A sheet of 2H-SnS2 (space group P-3m1) (1 layer) was studied in rVV10, where its ⟨d_NN⟩ equals 2.619 Å, its thickness excluding van der Waals radii equals 2.988 Å and its a-axis lattice constant equals 3.725 Å. Within DFT-PBEsol, the (0001) face of Fe₆LiGe₄ (space group R-3m, No. 166) (t_film = 6.4 Å) is found to have a ⟨d_NN⟩ of 2.468 Å, an extent of the slab's atomic coordinates along the surface normal of 5.125 Å and a shortest interatomic contact of 2.436 Å. Within DFT-PBE, the (100) surface of NbWO4 (space group I-4m2) (6.0 Å film) is found to have a ⟨d_NN⟩ of 1.959 Å, an extent of the slab's atomic coordinates along the surface normal of 5.324 Å and a shortest interatomic contact of 1.873 Å. The (100) face of Ga₉Ta₂Zr (space group C2/m, No. 12) (t_film = 13.8 Å) was studied in DFT-PBEsol, where its ⟨d_NN⟩ equals 2.644 Å, its extent of the slab's atomic coordinates along the surface normal equals 12.09 Å and its shortest interatomic contact equals 2.521 Å. Within DFT-PBEsol, the (110) face of zinc-blende AlAs (space group F-43m, No. 216) (t_film = 18.1 Å) is found to have a ⟨d_NN⟩ of 2.448 Å, an extent of the slab's atomic coordinates along the surface normal of 16.53 Å and a shortest interatomic contact of 2.426 Å. The (11-20) face of Ge₃SSeTe (space group P3m1, No. 156) (t_film = 9.9 Å) was studied in DFT-PBEsol, where its ⟨d_NN⟩ equals 2.510 Å, its extent of the slab's atomic coordinates along the surface normal equals 8.200 Å and its shortest interatomic contact equals 2.281 Å. Within DFT-PBEsol, a 2D slab of Zn₆P₃ICl₂ is found to have a ⟨d_NN⟩ of 2.344 Å, a thickness excluding van der Waals radii of 3.798 Å, an a-axis lattice constant of 6.841 Å, a mean I–neighbor distance (3 nearest neighbors) of 2.778 Å and a mean Cl–neighbor distance (3 nearest neighbors) of 2.511 Å. The (110) face of ordered Hf₀.₅Ti₀.₅N (space group P4/mmm, No. 123) (t_film = 8.8 Å) was studied in DFT-PBEsol, where its ⟨d_NN⟩ equals 2.101 Å, its extent of the slab's atomic coordinates along the surface normal equals 6.687 Å and its shortest interatomic contact equals 2.001 Å. Within DFT-PBEsol, the (100) face of MnP-type CrP (t_film = 7.9 Å) (remark: doubtful) is found to have a ⟨d_NN⟩ of 2.288 Å, an extent of the slab's atomic coordinates along the surface normal of 7.021 Å and a shortest interatomic contact of 2.248 Å. A 2D slab of Ge₂Bi₃SbTe₈ (space group Pm, No. 6) (number of layers: 2) was studied in rev-vdW-DF2, where its ⟨d_NN⟩ equals 3.012 Å, its thickness excluding van der Waals radii equals 24.85 Å and its avg. interlayer spacing equals 13.83 Å. The (001) surface of monoclinic ZrO2 (space group P21/c) (10.6 Å film) was studied in DFT-PBE, where its ⟨d_NN⟩ equals 2.015 Å, its extent of the slab's atomic coordinates along the surface normal equals 10.06 Å and its shortest interatomic contact equals 1.978 Å. Within r2SCAN+D3(BJ), a 2D slab of α-HgI₂ (space group P4₂/nmc, No. 137) (1L nanosheet) is found to have a ⟨d_NN⟩ of 2.829 Å, a thickness excluding van der Waals radii of 3.586 Å and an a-axis lattice constant of 4.376 Å. Within DFT-PBEsol, the (111) face of Mo (space group Im-3m, No. 229) (t_film = 7.2 Å) is found to have a ⟨d_NN⟩ of 2.571 Å, an extent of the slab's atomic coordinates along the surface normal of 5.884 Å and a shortest interatomic contact of 2.482 Å. Within DFT-PBE, the (110) surface of Pb6S3SeTe2 (space group P2/m) (7.6 Å film) is found to have a ⟨d_NN⟩ of 2.803 Å, an extent of the slab's atomic coordinates along the surface normal of 7.317 Å and a shortest interatomic contact of 2.677 Å. The (010) face of ordered LiTa₀.₅Nb₀.₅O₃ (space group Amm2, No. 38) (t_film = 13.1 Å) was studied in DFT-PBEsol, where its ⟨d_NN⟩ equals 1.884 Å, its extent of the slab's atomic coordinates along the surface normal equals 12.54 Å and its shortest interatomic contact equals 1.772 Å. Within DFT-PBE, the (110) face of rock-salt TiC (space group Fm-3m, No. 225) (t_film = 15.3 Å) is found to have a ⟨d_NN⟩ of 2.126 Å, an extent of the slab's atomic coordinates along the surface normal of 13.78 Å and a shortest interatomic contact of 2.033 Å. Within DFT-PBE, a (10-10) film of HfSi (about 13 Å thick, with C for the outermost Si) is found to have a ⟨d_NN⟩ of 2.585 Å, a thickness excluding van der Waals radii of 10.37 Å and a distance from a substituted site to the nearest host atom in the film of 2.390 Å. Within DFT-PBE, the (001) face of TiTa₂Ge₂Si₄ (space group C222, No. 21) (t_film = 6.7 Å) is found to have a ⟨d_NN⟩ of 2.594 Å, an extent of the slab's atomic coordinates along the surface normal of 4.685 Å and a shortest interatomic contact of 2.577 Å. The (001) face of Cd₃SSe₂ (space group Immm, No. 71) (t_film = 11.8 Å) was studied in DFT-r2SCAN, where its ⟨d_NN⟩ equals 2.686 Å, its extent of the slab's atomic coordinates along the surface normal equals 10.14 Å and its shortest interatomic contact equals 2.577 Å. Within DFT-PBEsol, the (101) face of Ir₂BaP₂ (space group I4/mmm, No. 139) (t_film = 7.5 Å) is found to have a ⟨d_NN⟩ of 2.470 Å, an extent of the slab's atomic coordinates along the surface normal of 6.447 Å and a shortest interatomic contact of 2.237 Å. Within DFT-PBEsol, the (11-20) surface of ZnSiAsBi (space group R3m) (4.2 Å film) is found to have a ⟨d_NN⟩ of 2.393 Å, an extent of the slab's atomic coordinates along the surface normal of 2.720 Å and a shortest interatomic contact of 2.290 Å. Within DFT-PBEsol, the (110) face of zinc-blende CuBr (t_film = 11.9 Å) is found to have a ⟨d_NN⟩ of 2.380 Å, an extent of the slab's atomic coordinates along the surface normal of 10.31 Å and a shortest interatomic contact of 2.355 Å. Within DFT-PBE, the (110) surface of MnCuInAl (space group P4mm) (4.2 Å film) is found to have a ⟨d_NN⟩ of 2.585 Å, an extent of the slab's atomic coordinates along the surface normal of 2.502 Å and a shortest interatomic contact of 2.498 Å. A (0001) thin film of CuAg₂ (~13 Å slab cut parallel to {111} of the cubic parent structure, with Cd occupying the outermost Ag sites) was studied in DFT-PBEsol, where its ⟨d_NN⟩ equals 2.706 Å, its thickness excluding van der Waals radii equals 11.19 Å and its distance from a substituted site to the nearest host atom in the film equals 2.804 Å.